Computed values

SrSiN2 (I-42d)
functional: the RPA on formation and cohesion (on PBEsol's orbitals)
RPA energy of formation ΔE_f: -1.22 eV atom⁻¹
cohesive energy E_coh from ACFDT-RPA: 5.09 eV atom⁻¹

CdGa4Sb4S (R3m, No. 160)
functional: r²SCAN+rVV10
modulus of elasticity in shear: 31 GPa
elastic modulus: 78 GPa

Y3AgGeS7 (P63, No. 173)
functional: HSE06
magnetic moment per atom: 0.00 μB/atom

NaMn2CoPH5 (I4mm, No. 107)
functional: r²SCAN+rVV10
E_f: -0.26 eV atom⁻¹

RbTl2I3 (I4/mmm, No. 139)
functional: HSEsol
E_f: -0.98 eV atom⁻¹

Y2Cr2O7 (Fd-3m)
functional: r²SCAN
largest atom-resolved magnetic moment: 1.78 Bohr magnetons
J_s: 0.38 T

BeScAlS4 (Pnma, No. 62)
functional: r²SCANh
average volume per atom: 20.1 Å^3/atom

Cs3Er2Sb3 (Cmcm, No. 63)
functional: HSE06
remark: 4f levels left out
theoretical energy gap: 1.17 eV

Ba2Mn2BiSb3 (Imm2, No. 44)
functional: r²SCAN+rVV10
magnetic moment per atom: 0.00 μB/atom

Na4GaS3 (I-4, No. 82)
functional: r²SCAN
average volume per atom: 23.2 Å^3/atom

Zn2AlSi2N5 (C2221, No. 20)
functional: PBE
E_f: -0.86 eV atom⁻¹

K2BaAu3Bi3 (P63/mcm, No. 193)
functional: r²SCAN
E_f: -0.54 eV atom⁻¹